| Compound | Symmetry | Case | Functional | Remark | Result |
|---|---|---|---|---|---|
| KAgMnCl6 | P312 | - | HSE06 hybrid DFT | - | theoretical band gap 1.5 eV |
| Cu2Mg4Pd | R-3m, No. 166 | - | HSE06 hybrid DFT | - | volume 18 Å³/atom |
| Ga3Mg3Ni2Pd | P-6, No. 174 | +1% [11-20] uniaxial strain | r2SCAN meta-GGA | - | mean transverse strain -0.350 % |
| HfS4V | C2/m, No. 12 | lattice parameters set to HfSnS4 values | LAK | - | net magnetic moment 0.2 μB/atom |
| NiSi2Ti | P4/mmm, No. 123 | - | r2SCAN meta-GGA | - | formation energy -0.5 eV/atom |
| MgPb3SnTe5 | R3m, No. 160 | -3% [11-20] uniaxial strain | HSE06 hybrid DFT | - | theoretical band gap 0.8 eV |
| Pt2SSe5Ti | P3m1, No. 156 | +3% isotropic strain within the (0001) plane | r2SCAN+D3(BJ) | - | volume 21 Å³/atom |
| BrI5Rb2V | I4mm, No. 107 | - | r2SCAN meta-GGA | - | density 4.362 g/cm³; mean distance to the nearest neighbour 2.932 Å; lattice constant a 8.419 Å; lattice constant c 10.06 Å; mean distance from the Rb site to its 12 nearest neighbours 4.004 Å |
| Rb5CuBiP | R3m | - | SevenNet-l3i5 (machine-learned potential) | - | elastic constant C44 2.25 GPa; Poisson's ratio (Hill average) 0.360; longitudinal speed of sound in a polycrystal 2.274 km/s; transverse speed of sound in a polycrystal 1.065 km/s; elastic Debye temperature 104.6 K |
| AuBa2N | Cmcm, No. 63 | +1% isotropic strain within the (001) plane | DFT (PBEsol) | - | volume 26 Å³/atom |
| BIn3N2P2 | P3m1, No. 156 | -1.2% isotropic strain within the (0001) plane | r2SCAN meta-GGA | - | strain normal to the (0001) plane 0.588 % |
| FeIrNbNi | Pmmm, No. 47 | -4.5% isotropic strain within the (001) plane | DFT-LDA | - | net magnetic moment 0.2 μB/atom |
| RbKCl2F12 | R-3 | - | r2SCAN meta-GGA | doubtful | mean electron effective mass 3.52 m_e |
| CMg2NTi4 | P-3m1, No. 164 | - | WC | - | density of states within about 0.2 eV of the Fermi level 0.718 states/eV per atom |
| Al3Co2Ni3 | Amm2, No. 38 | pressure: 10 GPa | r2SCAN meta-GGA | doubtful: it relaxed to a cell whose proportions differ from the given one's by over 8% | net magnetic moment 0.4 μB/atom |
| YBi | Pm-3m | - | r2SCAN meta-GGA | - | density of states within about 0.2 eV of the Fermi level 0.797 states/eV per atom |
| HfMo4O16Zr | C2, No. 5 | pressure: 10 GPa | B3PW91 | - | theoretical smallest direct gap 4.657 eV |
| Cl2CrO2Tl | Pmm2, No. 25 | FM spin arrangement | rVV10 | - | shear modulus (Hill average) 17.95 GPa; Young's modulus (Hill average) 46.56 GPa; largest spin moment on one atom 2.522 μB; Poisson's ratio (Hill average) 0.297 |
| CaGaInTe4 | I-4, No. 82 | - | DD-r2SCANH | - | theoretical smallest direct gap 1.506 eV |
| GaRh2SiY | P4/nmm, No. 129 | - | DFT (PBEsol) | - | elastic constant C33 201.6 GPa; elastic constant C44 49.97 GPa; Poisson's ratio (Hill average) 0.371; longitudinal speed of sound in a polycrystal 5.269 km/s; transverse speed of sound in a polycrystal 2.388 km/s; elastic Debye temperature 314.0 K |
| Al2C2N3V3 | R3m, No. 160 | (10-10) plane strained biaxially by -3%, remaining dimensions unchanged | r2SCAN meta-GGA | - | density of states within about 0.2 eV of the Fermi level 0.347 states/eV per atom; energy relative to the unstrained cell 39.31 meV/atom; mean in-plane stress, positive in tension -25.64 GPa |
| HfPt2Se8Sn | P2/m, No. 10 | +1.5% isotropic strain within the (001) plane | r2SCAN+rVV10 | - | theoretical band gap 0.3 eV |
| NiAs-type IrSn | - | - | HSE06 hybrid DFT | - | theoretical band gap 0.0 eV |
| AsNbPb | P4/nmm, No. 129 | - | vdW-DF3-opt1 | - | density of states within about 0.2 eV of the Fermi level 0.516 states/eV per atom |